Simulation summary

## Ca2Sr3Ba4 (C2/m, No. 12), (010) surface, 10.0 Å slab
optB88-vdW results
electronic DOS in a window of about ±0.2 eV centered on the Fermi energy: 1.440 states/eV per atom

## Ti2SnN (P63/mmc), neutral N vacancy, 32-atom cell, from the pure elements
r2SCAN+SOC results
E_f: 4.11 eV